First-principles data

At the r²SCAN level, a Ga atom (with a share of the trapped electrons; neighbours O at 1.90, 1.92 and 1.94 Å; nearest metal Ga at 2.42 Å; 1.83 Å from the defect) at an O vacancy (charge 0; the missing O was bonded to 4 Ga; nearest metals Ga at 1.8 Å, Ga at 2.1 Å, Ga at 2.3 Å, Ga at 2.3 Å and Ga at 3.2 Å) in amorphous In-Ga oxide (In:Ga = 1:2) (remark: not checked against measurements; a learned potential made the glass; with the core hole its sign may differ) shows a Ga 1s binding energy shift in the initial-state approximation, relative to the Ga mean in the pristine film of 0.25 eV and an initial-state Ga 1s core-level binding energy shift relative to the same atom in the defect-free structure of 0.19 eV. At the r²SCAN+rVV10 level, HfF4 on the 2×1 reconstructed Si(100) surface terminated by one Cl per dimer atom (non-dissociative adsorption, θ = 0.85 nm⁻²) (remark: at best metastable, as a reacted form is lower in r2SCAN+rVV10) shows an adsorbate net charge from Bader analysis of -0.09 e and a shift in the local vacuum level above the surface upon adsorption of 0.50 eV. According to transition-state theory on ωB97M-V//r²SCAN+rVV10, the reaction Hf(NMe2)4 → HfC8H24N4(H)* (in which the surface's O-H bond parts, with what it took from the surface in brackets; Hf(NMe2)4 = tetrakis(dimethylamido)hafnium) at a full inhibitor layer of CF3COOH (bound by CF3COOH + OH* → C2O2F3* + H2O; 4.2 per nm²), less one molecule per cell, on amorphous HfO2 with 6.7 OH per 100 Å² of surface (at a gas pressure of 10 Pa, in a 1.19 nm² simulation cell) (remark: not checked against measurements; from a constrained structure, not a true saddle; one patch of a glass that a learned potential made; with estimated vibrations) has a lg(k/s⁻¹) for the reaction starting from the adsorbed state, 250 °C of 8.1. According to r²SCAN, an O atom (bonded to 3 In and 1 Zn; 3.11 Å from the defect) at interstitial H (charge -1; as a hydroxyl; nearest metals In at 2.5 Å, In at 2.7 Å, Ga at 2.9 Å, In at 3.0 Å and Ga at 3.0 Å) in underdense amorphous InGaZnO4 of density 5.53 g/cm³ (remark: such values missed their lab check; a learned potential made the glass; it may ionize in a larger cell; metals trap two of the electrons, and in HSE06 such forms are almost never as stable as charge +1) has a ¹⁷O quadrupolar coupling constant C_Q of 2.32 MHz and a ηQ of 0.40.